DFT results

tetragonal hafnium dioxide, bismuth replacing hafnium (Bi_Hf) | r2SCAN with HSE06 band edges (remark: this method missed its lab check on levels) | ZPL (e⁻ capture at q = +1): 4.19 eV | relaxation energy E_rel (electron capture, initial charge +1): 1.08 eV | average phonon energy ⟨ħω⟩ for electron trapping at a defect of charge +1: 73 meV | Huang–Rhys factor (lower bound) for electron capture in the +1 charge state: 14.9 | classical CC-diagram barrier to nonradiative electron trapping by a defect of charge +1: 2.24 eV | emission bandwidth at 300 K for electron capture by a center of charge +1: 0.70 eV
HZO (P-1), gold replacing hafnium (Au_Hf), chemically ordered alloy | HSE06 (remark: a charge may not be stable) | zero-phonon line for hole capture in charge state -2: 3.34 eV | Franck-Condon shift dFC for capture of a hole by a center of charge -2: 1.26 eV | mean phonon energy of the q → q + 1 hole-capture transition with q = -2: 65 meV | S (Huang–Rhys, lower bound) for h⁺ capture at q = -2: 19.5 | classical energy barrier for hole capture by multiphonon emission at charge -2: 0.85 eV | emission peak energy for radiative hole capture in charge state -2: 2.07 eV
zinc-blende GeSi, nitrogen interstitial defect (N_i) | HSE06 (remark: a lower state may be missing; this method missed its lab check on levels) | zero-phonon line for hole capture in charge state -1: 0.62 eV | Franck-Condon shift dFC for capture of a hole by a center of charge -1: 0.30 eV | mean phonon energy of the q → q + 1 hole-capture transition with q = -1: 35 meV | S (Huang–Rhys, lower bound) for h⁺ capture at q = -1: 8.6 | classical energy barrier for hole capture by multiphonon emission at charge -1: 0.09 eV | emission peak energy for radiative hole capture in charge state -1: 0.32 eV
monoclinic gallia, beryllium replacing gallium (Be_Ga), 4i Wyckoff site, 4 O neighbours, mean distance 1.85 Å | r2SCAN with HSE06 band edges + a polaron self-interaction correction (remark: this method missed its lab check on levels) | ZPL (e⁻ capture at q = 0): 2.60 eV | relaxation energy E_rel (electron capture, initial charge 0): 1.19 eV | average phonon energy ⟨ħω⟩ for electron trapping at a defect of charge 0: 61 meV | Huang–Rhys factor (lower bound) for electron capture in the 0 charge state: 19.5 | classical CC-diagram barrier to nonradiative electron trapping by a defect of charge 0: 0.41 eV | emission bandwidth at 300 K for electron capture by a center of charge 0: 0.70 eV
disilicon dinitride oxide (Cmc21), indium replacing silicon (In_Si) | DD-RSH-CAM (remark: a lower state may be missing; this method missed its lab check on levels) | ZPL (e⁻ capture at q = 0): 6.19 eV | relaxation energy E_rel (electron capture, initial charge 0): 1.23 eV | average phonon energy ⟨ħω⟩ for electron trapping at a defect of charge 0: 92 meV | Huang–Rhys factor (lower bound) for electron capture in the 0 charge state: 13.4 | classical CC-diagram barrier to nonradiative electron trapping by a defect of charge 0: 4.97 eV | PL peak position for radiative electron capture by the 0 charge state: 4.95 eV
InAl7N8 (indium aluminum nitride) (Cm), tungsten replacing aluminum (W_Al), ordered alloy, Wyckoff position 4b, coordinated by 4 N at an average distance of 1.90 Å | DD-RSH-CAM | ZPL (e⁻ capture at q = +2): 2.63 eV | relaxation energy E_rel (electron capture, initial charge +2): 0.76 eV | average phonon energy ⟨ħω⟩ for electron trapping at a defect of charge +2: 93 meV | Huang–Rhys factor (lower bound) for electron capture in the +2 charge state: 8.2 | classical CC-diagram barrier to nonradiative electron trapping by a defect of charge +2: 1.14 eV | PL peak position for radiative electron capture by the +2 charge state: 1.87 eV
tetragonal zirconium oxide, sodium interstitial defect (Na_i) | HSE06 (remark: a lower state may be missing; this method missed its lab check on levels) | zero-phonon line for hole capture in charge state 0: 5.51 eV | Franck-Condon shift dFC for capture of a hole by a center of charge 0: 0.89 eV | mean phonon energy of the q → q + 1 hole-capture transition with q = 0: 72 meV | S (Huang–Rhys, lower bound) for h⁺ capture at q = 0: 12.3 | classical energy barrier for hole capture by multiphonon emission at charge 0: 6.03 eV | emission peak energy for radiative hole capture in charge state 0: 4.63 eV
rutile stannic oxide, calcium replacing tin (Ca_Sn) | r2SCAN with HSE06 band edges + a polaron self-interaction correction | ZPL (e⁻ capture at q = -1): 1.35 eV | relaxation energy E_rel (electron capture, initial charge -1): 1.05 eV | average phonon energy ⟨ħω⟩ for electron trapping at a defect of charge -1: 52 meV | Huang–Rhys factor (lower bound) for electron capture in the -1 charge state: 20.3 | classical CC-diagram barrier to nonradiative electron trapping by a defect of charge -1: 0.02 eV
PZT 50/50 (R3m), arsenic replacing zirconium (As_Zr) | r2SCAN with HSE06 band edges (remark: this method missed its lab check on levels) | ZPL (e⁻ capture at q = 0): 2.14 eV | relaxation energy E_rel (electron capture, initial charge 0): 1.18 eV | average phonon energy ⟨ħω⟩ for electron trapping at a defect of charge 0: 73 meV | classical CC-diagram barrier to nonradiative electron trapping by a defect of charge 0: 0.20 eV | emission bandwidth at 300 K for electron capture by a center of charge 0: 0.73 eV
Al7BN8 (Cm), Zr on B's site, an ordered alloy | DD-RSH-CAM (remark: this method missed its lab check on levels) | zero-phonon line for hole capture in charge state 0: 4.65 eV | Franck-Condon shift dFC for capture of a hole by a center of charge 0: 0.83 eV | mean phonon energy of the q → q + 1 hole-capture transition with q = 0: 82 meV | S (Huang–Rhys, lower bound) for h⁺ capture at q = 0: 10.1 | classical energy barrier for hole capture by multiphonon emission at charge 0: 4.43 eV | emission peak energy for radiative hole capture in charge state 0: 3.82 eV
YAl3N4 (Cm), Co on Y's site, an ordered alloy | HSE06 (remark: this method missed its lab check on levels) | zero-phonon line for hole capture in charge state -1: 1.94 eV | Franck-Condon shift dFC for capture of a hole by a center of charge -1: 0.62 eV | mean phonon energy of the q → q + 1 hole-capture transition with q = -1: 82 meV | S (Huang–Rhys, lower bound) for h⁺ capture at q = -1: 7.6 | classical energy barrier for hole capture by multiphonon emission at charge -1: 0.69 eV | emission peak energy for radiative hole capture in charge state -1: 1.31 eV
wurtzite cadmium(II) sulfide (P63mc), arsenic replacing cadmium (As_Cd) | HSE06 (remark: a charge may not be stable) | ZPL (e⁻ capture at q = +2): 1.89 eV | relaxation energy E_rel (electron capture, initial charge +2): 0.56 eV | average phonon energy ⟨ħω⟩ for electron trapping at a defect of charge +2: 37 meV | Huang–Rhys factor (lower bound) for electron capture in the +2 charge state: 15.0 | classical CC-diagram barrier to nonradiative electron trapping by a defect of charge +2: 0.79 eV | PL peak position for radiative electron capture by the +2 charge state: 1.33 eV
GeSi3 (P-4m2), erbium replacing silicon (Er_Si), chemically ordered alloy, 2g lattice site, coordination shell of 2 Si and 2 Ge with mean radius 2.38 Å | r2SCAN with HSE06 band edges (remark: a charge may not be stable; this method missed its lab check on levels) | ZPL (e⁻ capture at q = 0): 0.48 eV
alpha-germanium, substitutional ruthenium (Ru_Ge) | HSE06 (remark: an unsure finite-size correction; this method missed its lab check on levels) | zero-phonon line for hole capture in charge state -1: 0.57 eV
2H-WSe2 (P63/mmc), vanadium (V, which isn't a vacancy) on W's site | DD-RSH-CAM (remark: not converged with the cell's size; this method missed its lab check on levels) | ZPL (e⁻ capture at q = 0): 1.15 eV | relaxation energy E_rel (electron capture, initial charge 0): 0.01 eV | PL peak position for radiative electron capture by the 0 charge state: 1.14 eV | emission bandwidth at 300 K for electron capture by a center of charge 0: 0.05 eV
α-silicon nitride (P31c), gold replacing silicon (Au_Si), Wyckoff position 6c, coordinated by 4 N at an average distance of 1.74 Å | DD-RSH-CAM | ZPL (e⁻ capture at q = -1): 4.06 eV | relaxation energy E_rel (electron capture, initial charge -1): 0.81 eV | average phonon energy ⟨ħω⟩ for electron trapping at a defect of charge -1: 88 meV | classical CC-diagram barrier to nonradiative electron trapping by a defect of charge -1: 3.24 eV | PL peak position for radiative electron capture by the -1 charge state: 3.25 eV | emission bandwidth at 300 K for electron capture by a center of charge -1: 0.65 eV
In3AlAs4 (indium aluminum arsenide) (P-43m), carbon interstitial defect (C_i), chemically ordered alloy | DD-RSH-CAM (remark: a lower state may be missing; this method missed its lab check on levels) | zero-phonon line for hole capture in charge state 0: 0.82 eV | Franck-Condon shift dFC for capture of a hole by a center of charge 0: 0.59 eV
zinc-blende indium(III) phosphide, bismuth replacing indium (Bi_In) | HSE06 | zero-phonon line for hole capture in charge state 0: 0.79 eV | Franck-Condon shift dFC for capture of a hole by a center of charge 0: 0.19 eV | mean phonon energy of the q → q + 1 hole-capture transition with q = 0: 27 meV | S (Huang–Rhys, lower bound) for h⁺ capture at q = 0: 7.0 | classical energy barrier for hole capture by multiphonon emission at charge 0: 0.48 eV | emission peak energy for radiative hole capture in charge state 0: 0.60 eV
B4C (Cm), interstitial Ni | DD-RSH-CAM (remark: a lower state may be missing; this method missed its lab check on levels) | zero-phonon line for hole capture in charge state 0: 2.10 eV | Franck-Condon shift dFC for capture of a hole by a center of charge 0: 0.35 eV | mean phonon energy of the q → q + 1 hole-capture transition with q = 0: 79 meV | S (Huang–Rhys, lower bound) for h⁺ capture at q = 0: 4.4 | classical energy barrier for hole capture by multiphonon emission at charge 0: 2.18 eV | emission peak energy for radiative hole capture in charge state 0: 1.75 eV
3C-silicon carbide (F-43m), lanthanum replacing silicon (La_Si) | r2SCAN with HSE06 band edges (remark: this method missed its lab check on levels) | zero-phonon line for hole capture in charge state -1: 1.52 eV | Franck-Condon shift dFC for capture of a hole by a center of charge -1: 0.43 eV | mean phonon energy of the q → q + 1 hole-capture transition with q = -1: 48 meV | S (Huang–Rhys, lower bound) for h⁺ capture at q = -1: 8.9 | classical energy barrier for hole capture by multiphonon emission at charge -1: 0.70 eV | 300 K emission peak width (FWHM) for capture of a VBM hole by the -1 charge state: 0.39 eV
zinc-blende ZnSe, tungsten interstitial defect (W_i) | DD-RSH-CAM (remark: a lower state may be missing; this method missed its lab check on levels) | zero-phonon line for hole capture in charge state +1: 1.91 eV | Franck-Condon shift dFC for capture of a hole by a center of charge +1: 0.30 eV | mean phonon energy of the q → q + 1 hole-capture transition with q = +1: 23 meV | S (Huang–Rhys, lower bound) for h⁺ capture at q = +1: 12.9 | classical energy barrier for hole capture by multiphonon emission at charge +1: 2.15 eV | emission peak energy for radiative hole capture in charge state +1: 1.61 eV
bixbyite indium sesquioxide, palladium replacing indium (Pd_In), site 8a, first coordination shell 6 × O, average site–O distance 2.18 Å | r2SCAN with HSE06 band edges + a polaron self-interaction correction | zero-phonon line for hole capture in charge state 0: 2.02 eV | Franck-Condon shift dFC for capture of a hole by a center of charge 0: 0.91 eV | mean phonon energy of the q → q + 1 hole-capture transition with q = 0: 52 meV | S (Huang–Rhys, lower bound) for h⁺ capture at q = 0: 17.4 | classical energy barrier for hole capture by multiphonon emission at charge 0: 0.34 eV | 300 K emission peak width (FWHM) for capture of a VBM hole by the 0 charge state: 0.59 eV